Calculated properties

compound  symmetry  system  method  remark  result
Sr2Pd3ZnGe4  P-4m2  -0.5% uniaxial strain along [001]  DFT (r2SCAN)  -  mean atomic volume 20 A^3/atom
Ti4S3SeTe4  P3m1  -  hybrid DFT (HSE06)  -  theoretical band gap 0.0 eV
UNi5Al2  I4/mmm  -  DFT (LDA)  -  DOS within ~0.2 eV of EF 1.131 states/eV per atom; spin polarization ratio near the Fermi energy 70.99 %; max. atomic spin moment ms 0.879 Bohr magnetons
Pb3Sn3Se4Te2  C2/m  -  DFT (r2SCAN)  -  shortest Pb nearest-neighbour distance 3.019 Å; longest Pb–neighbour distance in the first coordination sphere 3.177 Å
Zn2In2GaGe  P1  -  DFT-PBEsol  without LO-TO splitting  ω_max(Γ) 186 cm-1
Ti2TaC  P63/mmc  at 15 GPa  MGGAC  -  DOS within ~0.2 eV of EF 0.751 states/eV per atom
CaIn2Te4  I422  -  hybrid DFT (HSE06)  -  mean atomic volume 34 A^3/atom
Ti2CoSb  P2_1/m  -  PET-OMat-S (machine-learned potential)  -  bulk elastic modulus 115 GPa